When the aqueous species SbF5²⁻ (distorted square pyramidal, S = 0) is calculated with B3LYP-D4/C-PCM with no outer waters, the largest harmonic vibrational wave number ν̃ is 474 cm^-1.
When the etch step (*Si)SiF3 + HF(g) → *SiH + SiF4(g) (HF breaking the last Si-Si back bond; once the site has reacted with 2 F2) on Si(100)-(2×1):F with one F on each dimer atom (cell area 1.18 nm²) is calculated with HSE06-D3(BJ)//r2SCAN+rVV10 (remark: r2SCAN+rVV10 missed its lab check on barriers), the activation energy from the adsorbed state is 1.62 eV, the transition-state energy relative to the separated reactants is 1.43 eV, the ETS − E_products(ads) is 3.21 eV and the overall energy barrier, desorption included (largest energy rise from any state to any later state) is 1.62 eV.
We ran DFT-PBEsol on anatase-phase TiO2 in which 1 Mg and 2 Ta replace Ti atoms in a cell of 16 formula units (most stable of the configurations tested, unstressed P-4m2 structure, axes as in ideal anatase with a ≤ b) (remark: the same calculation in PBEsol on the r2SCAN+rVV10 structure missed its lab check) and found that its optical dielectric constant along the a axis is 6.38, its high-frequency dielectric constant along b is 6.38 and its clamped-ion dielectric constant in the c direction is 5.78.
When the reaction CCHCHCHCC* → CCHCHCHC* + C* on Ir(211) is calculated with RPBE//rev-vdW-DF2, the activation energy from the adsorbed reactant is 0.50 eV.